Simulation summary

| compound | space group | system | theory | result |
|---|---|---|---|---|
| Ta-Mo-Fe compound Ta5Mo4Fe | P4/mmm, #123 | magnesium dissolved at low concentration | DFT-r2SCAN | E_sol(Mg_Ta) 1.43 eV; heat of solution of magnesium on the tantalum sublattice at the solubility limit 1.43 eV; change in supercell volume on replacing one tantalum atom with magnesium 1.0 Å³ |
| VTe4 (vanadium telluride) | P4/mcc, #124 | - | r2SCAN+rVV10 | volumetric mass density 6.35 g/cm3; formation energy ΔEcp relative to the most competing phases 86 meV per atom; cohesive energy per atom 3.23 eV per atom |
| Zr8ON2 | C2/m | - | r2SCAN+rVV10 | mean atomic volume 17.4 Å3/atom |
| VBe8Si7As12P4 | P1 | - | DFT-HSE06 | calculated bandgap energy 1.06 eV |